tetragonal AgCu₂Al₃ (P4/mmm) | revPBE | theoretical band gap 0.00 eV
RbC8 (Fddd), +1.2% uniaxial strain along [010] | r2SCAN meta-GGA (remark: doubtful) | density of states within about 0.4 eV of the Fermi level 0.177 states/eV per atom
InGaSe2, sheet | DFT (PBE) (remark: doubtful) | electron affinity 4.43 eV
rhombohedral PbSb₂P₂I₂ (R3m) | DFT (PBE) | volume 29.2 Å³ per atom